Simulation summary

Pt5IrGe3 (Amm2) | PET-OMat-S (machine-learned potential) | K0: 172 GPa
Si3Ge6C (R3m) | PET-OMAD-S (machine-learned potential) | K0: 81 GPa
La2S2Se (R-3m) | PET-OMat-S+D3(BJ) (machine-learned potential) | K0: 47 GPa
In3Al2P4As (Imm2) | GGA-PBEsol | K0: 72 GPa
PdNi5 (P-62m) | SevenNet-0 (machine-learned potential) | K0: 208 GPa
Nb4MnCrB4 (P4/m) | MACE-MPA-0 (machine-learned potential) | K0: 293 GPa
Pd (palladium) (Fm-3m) | GFN1-xTB (tight binding) | K0: 150 GPa [experiment: bulk modulus = 180.8 GPa (300 K)]
As4SeS2 (R-3m) | rVV10 | K0: 45 GPa
Mn2AlZn (P4/mmm) | HSE (remark: doubtful) | K0: 81 GPa
ScSiGe (Cmcm) | GGA-PBEsol | K0: 91 GPa
NaBe4As2P (C2/m) | SevenNet-0 (machine-learned potential) | K0: 56 GPa
Ca10N4SeS3 (P1) | PET-OMAD-S (machine-learned potential) | K0: 61 GPa